Task: estimate the r2SCAN+rVV10 result for TiO2 (P21/c) (on the lattice of HfO2) (remark: doubtful).
Answer: harmonic mean of the directional hole effective masses 1.827 m_0
Measurements on unstrained TiO2 (anatase, I41/amd) find a hole mass of 0.8 m_e.

Q: What does rev-vdW-DF2 give for Pb5MgS4Se2 (Amm2)?
A: The harmonic mean of the directional hole effective masses is 0.343 m_0.

Task: estimate the PBE result for Ba$_{2}$SiN$_{2}$Cl$_{2}$ (No. 12) (remark: doubtful).
Answer: harmonic mean of the directional hole effective masses 2.399 m_0

Task: estimate the LDA result for InBNAs (No. 187) (remark: doubtful).
Answer: harmonic mean of the directional hole effective masses 0.242 m_0

Task: estimate the LDA (VWN) result for Ga$_{2}$AlAs$_{3}$ (No. 44).
Answer: harmonic mean of the directional hole effective masses 0.079 m_0

Q: What does PBEsol give for Pb$_{3}$Ge$_{3}$WO$_{12}$ (No. 146) (+2% equibiaxial strain in (0001), other strain components zero) (remark: doubtful)?
A: The harmonic mean of the directional hole effective masses is 5.541 m_0.

Q: What does PBE give for Li2HfWS6 (R3)?
A: The harmonic mean of the directional hole effective masses is 0.967 m_0.

Task: estimate the revPBE result for In2GeSiO7 (C2/m) (C2/m order with 100% unlike pairs) (remark: doubtful).
Answer: harmonic mean of the directional hole effective masses 5.334 m_0

Q: What does r2SCAN give for AuSi2N3 (Cmc21) (-1.2% biaxial strain in the (100) plane) (remark: doubtful)?
A: The harmonic mean of the directional hole effective masses is 1.762 m_0.

Q: What does PBE+D3(BJ) give for demicheleite-(Cl) (BiSCl) (Pnma) (-4.5% uniaxial strain along [010])?
A: The harmonic mean of the directional hole effective masses is 0.719 m_0, the energy difference ΔE with respect to the unstrained lattice is 9.667 meV per atom and the stress along the uniaxial loading direction (positive for tension) is -2.689 GPa.

Task: estimate the PBEsol result for orthorhombic Ca$_{2}$Si (No. 62) (ε_[010] = -1%, uniaxial) (remark: doubtful: the gap is so narrow that the bands may be inverted).
Answer: harmonic mean of the directional hole effective masses 0.417 m_0

Q: What does PBEsol give for Li4TaBiNb2O12 (R3) (-1.5% uniaxial strain along [0001]) (remark: doubtful)?
A: The harmonic mean of the directional hole effective masses is 2.971 m_0.

Task: estimate the PBEsol result for CdF$_{2}$ (No. 60) (remark: doubtful).
Answer: harmonic mean of the directional hole effective masses 2.527 m_0

Q: What does PBE give for ordered MgGe$_{0.5}$Si$_{0.5}$N$_{2}$ (No. 7) (ε_[100] = +3.6%, uniaxial)?
A: The harmonic mean of the directional hole effective masses is 1.786 m_0.

Q: What does PBE give for ordered Mg$_{0.5}$Zn$_{0.5}$S$_{0.5}$Se$_{0.5}$ (No. 156) ((0001) in-plane biaxial strain of -2%)?
A: The harmonic mean of the directional hole effective masses is 0.433 m_0, the energy difference ΔE with respect to the unstrained lattice is 6.606 meV per atom and the ⟨σ$_{∥}$⟩ (tension positive) is -2.242 GPa.

Task: estimate the PBEsol result for MgCd$_{3}$Zn$_{3}$Se$_{7}$ (No. 160) (+4.5% equibiaxial strain in (0001), other strain components zero).
Answer: harmonic mean of the directional hole effective masses 0.765 m_0, energy difference ΔE with respect to the unstrained lattice 34.74 meV per atom and ⟨σ$_{∥}$⟩ (tension positive) 4.611 GPa